Simulation summary

Compound & Space group & System & Theory & Remark & Result \\
\hline
FePdNi6 & P-6m2 & - & HSE06 & doubtful: the cells may be in different spin or electronic states, so their differences needn't come from the stated change & DOS near E_F (about ±0.4 eV) 0.431 states/eV per atom; spin polarisation near the Fermi level -54.68 % \\
V16ON & Cmmm & - & r2SCAN+D3(BJ) & - & DOS near E_F (about ±0.4 eV) 0.916 states/eV per atom; ΔH_mix relative to V8O (P42/mnm) and V8N (P42/mnm) 0.043 meV atom⁻¹ \\
tetragonal CoPt3Si4Zr2 & P-4m2, #115 & neutral missing Zr atom, 40-atom supercell & AM05 & - & DOS near E_F (about ±0.4 eV) 0.360 states/eV per atom; maximum spin magnetic moment on a single atom 0.001 Bohr magnetons \\
Y3RhZn2 & P4/mmm & Pt substituting for Rh, 1 in 4 & PBEsol+SOC & - & DOS near E_F (about ±0.4 eV) 0.708 states/eV per atom \\